Computed values

At the r2SCAN level, Pd<sub>18</sub>Si<sub>9</sub>F in P3 (spin polarization neglected) shows a formation enthalpy of -0.70 eV atom⁻¹. At the HSEsol level, Mg<sub>8</sub>Sn<sub>8</sub>Sb<sub>15</sub>Te in C2 shows a formation enthalpy of -0.18 eV atom⁻¹. According to r2SCAN, Ti2CuN in Cmcm has a formation enthalpy of -1.09 eV atom⁻¹. At the r2SCAN level, CoPd15Se32 in P-1 shows a formation enthalpy of -0.31 eV atom⁻¹. According to r2SCAN, Nb<sub>2</sub>MoB<sub>2</sub> in P4/mbm has a formation enthalpy of -0.72 eV atom⁻¹. At the PBEsol level, Hf<sub>6</sub>C<sub>2</sub>N<sub>3</sub> in P-31m shows a formation enthalpy of -1.37 eV atom⁻¹. According to r2SCAN, Ruddlesden–Popper Sr<sub>3</sub>Ti<sub>2</sub>O<sub>7</sub> in I4/mmm has a formation enthalpy of -3.40 eV atom⁻¹. According to r2SCAN+rVV10, CoGa15Si8Te8 in C2 has a formation enthalpy of -0.14 eV atom⁻¹. According to r2SCAN, ScPd<sub>6</sub>Cu in Fm-3m has a formation enthalpy of -0.43 eV atom⁻¹. According to r2SCAN+U+rVV10, Tl<sub>2</sub>Mn<sub>3</sub>F<sub>8</sub> in C2/m has a formation enthalpy of -2.58 eV atom⁻¹. At the HSE06+D3 level, B<sub>32</sub>PN<sub>31</sub> in Imm2 shows a formation enthalpy of -1.25 eV atom⁻¹. According to PBEsol, eta-Hf<sub>3</sub>N<sub>2</sub> in R-3m has a formation enthalpy of -1.57 eV atom⁻¹. According to r2SCAN+U, HfV<sub>2</sub>O<sub>6</sub> in Pbcn has a formation enthalpy of -2.92 eV atom⁻¹. At the r2SCAN level, Hf5TaN3 in C2/m shows a formation enthalpy of -1.28 eV atom⁻¹. At the r2SCAN level, Ba3Dy4O9 in R32 shows a formation enthalpy of -3.48 eV atom⁻¹. According to r2SCAN, Ba<sub>5</sub>Ag<sub>6</sub> in Cmmm has a formation enthalpy of -0.26 eV atom⁻¹. According to r2SCAN+U, Mo<sub>4</sub>O<sub>11</sub> in Pc has a formation enthalpy of -1.93 eV atom⁻¹. As measured, Mo4O11 (phase not stated) has a formation enthalpy of -2807 kJ/mol, or -1.94 eV/atom. At the r2SCAN level, LaIr<sub>4</sub>In<sub>6</sub> in I-42m shows a formation enthalpy of -0.40 eV atom⁻¹. According to r2SCAN+U, Mg<sub>24</sub>Ni<sub>7</sub>MnO<sub>32</sub> in Pm-3m has a formation enthalpy of -2.63 eV atom⁻¹. At the r2SCAN level, Ag<sub>3</sub>Sn<sub>2</sub>Ge<sub>3</sub>P<sub>6</sub> in I-43m shows a formation enthalpy of -0.07 eV atom⁻¹. At the r2SCAN level, Ca<sub>2</sub>Ni<sub>7</sub>ZnP<sub>3</sub> in I-4m2 shows a formation enthalpy of -0.66 eV atom⁻¹. According to HSE06, Li<sub>5</sub>GaGe<sub>2</sub>O<sub>8</sub> in Cc has a formation enthalpy of -2.06 eV atom⁻¹. At the r2SCAN+rVV10 level, LaAgOSe in P4/nmm shows a formation enthalpy of -2.25 eV atom⁻¹. According to HSEsol, Hg4TeSeS2 in I-42m has a formation enthalpy of -0.26 eV atom⁻¹. At the r2SCAN level, pyrochlore bismuth ruthenate (spin polarization neglected) shows a formation enthalpy of -1.21 eV atom⁻¹. At the HSE06+D3 level, Hg<sub>2</sub>CdSe<sub>2</sub>S in Cmc2<sub>1</sub> shows a formation enthalpy of -0.41 eV atom⁻¹. According to r2SCAN+rVV10, La<sub>2</sub>O<sub>2</sub>(SO<sub>4</sub>) (lanthanum oxysulfate) in C2/c has a formation enthalpy of -3.02 eV atom⁻¹. At the r2SCAN level, CoNiAl<sub>2</sub> in P4/mmm shows a formation enthalpy of -0.61 eV atom⁻¹. At the r2SCAN level, Zr<sub>11</sub>Co<sub>4</sub>Al<sub>9</sub> in Cmmm shows a formation enthalpy of -0.48 eV atom⁻¹. According to r2SCAN+D4, Ta5Se2 in I4/mmm has a formation enthalpy of -0.47 eV atom⁻¹. According to r2SCAN, Nb<sub>12</sub>Fe<sub>12</sub>GeSi<sub>23</sub> in Pm (spin polarization neglected) has a formation enthalpy of -0.46 eV atom⁻¹. According to r2SCAN, Ag<sub>8</sub>In<sub>8</sub>OTe<sub>15</sub> in C2 has a formation enthalpy of -0.39 eV atom⁻¹.